InSb:Cd (F-43m, N_Cd = 4.5×10²⁰ cm⁻³, 3.12% of In sites) (periodic array of neutral dopants, at the undoped r2SCAN+rVV10 lattice, no spin-orbit coupling) was studied in TASK on r2SCAN geometries (remark: not checked against measurements), where its number of free holes per dopant atom equals 1. Within TASK on r2SCAN geometries, InAlP$_{2}$ (space group P-4m2) in which Cd replaces 6.25% of the Al atoms (6.8×10²⁰ cm⁻³) (ordered alloy, periodic array of neutral dopants, at the undoped r2SCAN lattice, no spin-orbit coupling) (remark: not checked against measurements) is found to have a number of free holes per dopant atom of 1. ZnSe:P (F-43m, N_P = 6.9×10²⁰ cm⁻³, 3.12% of Se sites) (periodic array of neutral dopants, at the undoped r2SCAN lattice, no spin-orbit coupling) was studied in LAK on r2SCAN geometries (remark: not checked against measurements), where its number of free holes per dopant atom equals 1. Within r2SCAN meta-GGA, GaSb (F-43m) with Mg on 1.56% of the Ga sites (2.7×10²⁰ cm⁻³) (periodic array of neutral dopants, at the undoped r2SCAN+rVV10 lattice, no spin-orbit coupling) (remark: not checked against measurements) is found to have a number of free holes per dopant atom of 1. GaSb:Cd (F-43m, N_Cd = 2.7×10²⁰ cm⁻³, 1.56% of Ga sites) (periodic array of neutral dopants, at the undoped r2SCAN+rVV10 lattice, no spin-orbit coupling) was studied in TASK on r2SCAN geometries (remark: not checked against measurements), where its number of free holes per dopant atom equals 1. Within r2SCAN meta-GGA, GaSb:Zn (F-43m, N_Zn = 5.5×10²⁰ cm⁻³, 3.12% of Ga sites) (periodic array of neutral dopants, at the undoped r2SCAN+rVV10 lattice, no spin-orbit coupling) (remark: not checked against measurements) is found to have a number of free holes per dopant atom of 1. InAlP$_{2}$ (space group P-4m2) in which Cd replaces 3.12% of the In atoms (3.4×10²⁰ cm⁻³) (ordered alloy, periodic array of neutral dopants, at the undoped r2SCAN lattice, no spin-orbit coupling) was studied in TASK on r2SCAN geometries (remark: not checked against measurements), where its number of free holes per dopant atom equals 1. Within TASK on r2SCAN geometries, ZnSe:N (F-43m, N_N = 6.9×10²⁰ cm⁻³, 3.12% of Se sites) (periodic array of neutral dopants, at the undoped r2SCAN lattice, no spin-orbit coupling) (remark: not checked against measurements) is found to have a number of free holes per dopant atom of 1. substitutionally Si-doped InAlP$_{2}$ (P-4m2, 6.25% of P sites, 1.4×10²¹ cm⁻³) (ordered alloy, periodic array of neutral dopants, at the undoped r2SCAN lattice, no spin-orbit coupling) was studied in TASK on r2SCAN geometries (remark: not checked against measurements; one dopant per cell can't show mixed charge states), where its number of free holes per dopant atom equals 1. 2H-stacked MoTe$_{2}$ (P63/mmc) in which tantalum substitutes for 4.17% of the molybdenum atoms (impurity density 5.4×10²⁰ cm⁻³) (bulk layered crystal, periodic array of neutral dopants, at the undoped r2SCAN+rVV10 lattice, no spin-orbit coupling) was studied in r2SCAN on r2SCAN+rVV10 geometries (remark: not checked against measurements), where its number of free holes per dopant atom equals 1. Within r2SCAN meta-GGA, InAlP$_{2}$ (P-4m2) with 3.12% of the P sites occupied by C (6.8×10²⁰ cm⁻³) (ordered alloy, periodic array of neutral dopants, at the undoped r2SCAN lattice, no spin-orbit coupling) (remark: not checked against measurements) is found to have a number of free holes per dopant atom of 1. Within r2SCAN meta-GGA, GaSb:Hg (F-43m, N_Hg = 5.5×10²⁰ cm⁻³, 3.12% of Ga sites) (periodic array of neutral dopants, at the undoped r2SCAN+rVV10 lattice, no spin-orbit coupling) (remark: not checked against measurements) is found to have a number of free holes per dopant atom of 1. heavily cadmium-doped AlAs (F-43m, 1.4×10²¹ dopant atoms/cm³ on 6.25% of the aluminum sites) (periodic array of neutral dopants, at the undoped r2SCAN lattice, no spin-orbit coupling) was studied in r2SCAN meta-GGA (remark: not checked against measurements), where its number of free holes per dopant atom equals 1. BP:C (F-43m, N_C = 6.7×10²⁰ cm⁻³, 1.56% of P sites) (periodic array of neutral dopants, at the undoped r2SCAN lattice, no spin-orbit coupling) was studied in HSE06 on r2SCAN geometries (remark: not checked against measurements), where its number of free holes per dopant atom equals 1 and its theoretical undoped host band gap equals 1.964 eV.